When a W-on-Hg substitution in wurtzite-stannite Cu2HgSiSe4 (1/4 substitution) is calculated with LMBJ, the net spin moment of the cell is 2 μB and the largest spin moment on one atom is 1.222 μB.

When Al4HfZr2C6 (R-3m) is calculated with DFT-PBEsol (remark: without LO-TO splitting), the highest zone-center phonon frequency is 781 cm-1.

We ran DFT-HSE06 on the (001) facet of InGa2AlS6 (C2/c) (6.2 Å slab) and found that its ionization energy is 7.0 eV.

We ran DFT-r2SCAN on the (001) facet of NiAl3 (Pnma) (7.2 Å slab) and found that its density of states within about 0.2 eV of the Fermi level is 0.315 states/eV per atom.